Calculations on trigonal ordered MgIn₂Se₁.₅S₂.₅ (P3m1) with ensemble Monte Carlo (on r2SCAN's valleys corrected by HSE06) yield a mean electron velocity over the first 50 nm of travel (E = 100 kV/cm) of 2.08 10⁷ cm/s and a drift velocity of electrons in an electric field of 100 kV/cm of 1.53 10⁷ cm/s.
Calculations on trigonal Li₂MgSe₂ (P3m1) (bands: hse06, direction: fastest, kelvin: 300, field: 100, length: 50) with ensemble Monte Carlo (on r2SCAN's valleys corrected by HSE06) (remark: with the atoms held under strain) yield a mean electron velocity over the first 50 nm of travel (E = 100 kV/cm) of 1.18 10⁷ cm/s and a Monte Carlo electron mobility along the field of 180 cm²/(V s).
With ensemble Monte Carlo (on r2SCAN's valleys corrected by HSE06), we obtain for HgZnS2 (I-42d) (bands: hse06, direction: fastest, kelvin: 300, field: 100, length: 50) a mean electron velocity over the first 50 nm of travel (E = 100 kV/cm) of 2.73 10⁷ cm/s and a Monte Carlo electron mobility along the field of 550 cm²/(V s).
Calculations on Zn3SeS2 (Imm2) with ensemble Monte Carlo (on r2SCAN's valleys corrected by HSE06) yield a mean electron velocity over the first 50 nm of travel (E = 100 kV/cm) of 2.51 10⁷ cm/s and a drift velocity of electrons in an electric field of 100 kV/cm of 1.29 10⁷ cm/s.
Calculations on orthorhombic Cd₂InAsS₂ (Cmc2₁) (bands: hse06, direction: fastest, kelvin: 300, field: 100, length: 50) with ensemble Monte Carlo (on r2SCAN's valleys corrected by HSE06) yield a mean electron velocity over the first 50 nm of travel (E = 100 kV/cm) of 3.97 10⁷ cm/s and a Monte Carlo electron mobility along the field of 1400 cm²/(V s).